First-principles data

crystal  system  method  remark  E_a (from the adsorbed state) [eV]  energy of the activated complex with the isolated reactants taken as zero [eV]  backward activation energy from the adsorbed product complex [eV]  overall energy barrier including desorption (largest rise from any state to a subsequent one) [eV]
H:Si(001)-2×1  reaction Ga(CH3)3(g) + H* → Ga(CH3)2* + CH4(g) (exchange with a surface group; the two bonds swap partners) at a surface Si atom, simulation box cross-sectional area: 2.36 nm2  rev-vdW-DF2//r2SCAN+rVV10  not checked against measurements  1.00  0.56  1.65  1.00